Simulation summary

Formula  Symmetry  System  Functional  Remark  Surface energy γ [J/m²]
Lu5Se6S2  P4332  (110) surface  r²SCAN  -  0.57
orthorhombic divanadium pentoxide(001) surface  Pmmn  -  r2SCAN+rVV10  -  0.26
Ca3Ag8BeV16O48  P1  (100) surface  GGA-PBEsol  -  0.50
ZrSeS(10-14) surface  P-3m1  -  r²SCAN  -  0.41
BiPtLi(10-12) surface  P6_3/mmc  -  r2SCAN+rVV10  -  0.68
KPtGa6  P4/mmm  (102) surface  r2SCAN+rVV10  perhaps lowered by a distortion  0.96
CdTl3Br2Cl3(20-3) surface  C2/m  -  r2SCAN+rVV10  -  0.25
CoFe2(001) surface  I4/mmm  -  r²SCAN  -  2.85
MgCd2ZnTe4  I-4  (110) surface  r²SCAN  -  0.31
Sr2LaSbS2  P-3m1  (01-13) surface  r2SCAN+rVV10  -  0.60
WNb2BaO6(0001) surface  P-62m  -  r²SCAN  -  1.00
VTaO5(100) surface  C2/c  -  r2SCAN+U+rVV10  -  0.84
TaCoSr2O6(11-24) surface  P-62c  no spin  r²SCAN  may be polar  1.72
ReTaO6(10-1) surface  P2_1  -  r²SCAN  perhaps lowered by a distortion  0.71
Zn3SnPN5  P21  (100) surface  r2SCAN+rVV10  -  1.84
MgBiTlLi2Se4(0001) surface  R3m  -  r²SCAN  may be polar  0.45
mercury pyroantimonate(211) surface  Fd-3m  -  r²SCAN  -  1.33
ZrPt2Cu  Pmmn  (001) surface  r²SCAN  -  1.52
Mo4Si7  P-4c2  (203) surface  r²SCAN  perhaps lowered by a distortion  2.02
Al7Rh5Sc(101) surface  Imm2  -  GGA-PBEsol  -  1.69
BiK3O3(100) surface  I-43m  -  r²SCAN  -  0.19
Al2CdSiSb4(102) surface  I-42m  -  r2SCAN+rVV10  -  0.70
Pt3Mg(110) surface  Pm-3m  -  r2SCAN+rVV10  -  2.17
Cs2CaCl4  I4/mmm  (116) surface  r²SCAN  -  0.23
BiGa16As15(10-13) surface  P3m1  -  r²SCAN  -  0.72
Sn7Mg2Te10(0001) surface  R-3m  -  r²SCAN  -  0.09
BaBeO2  R-3c  (01-12) surface  r²SCAN  -  0.66
Ta3Zn4Sr8SbO20F4(010) surface  P1  -  r2SCAN+rVV10  -  1.25
SnGaNaP2(11-20) surface  R3m  -  r2SCAN+rVV10  -  0.89
LiCuZnTe2  P-4m2  (113) surface  r²SCAN  -  0.29
In4Mg3(131) surface  Cmmm  -  r2SCAN+rVV10  -  0.70
Al9Mg7Sr2BaCsN16(3-10) surface  P1  -  r²SCAN  may be polar  1.26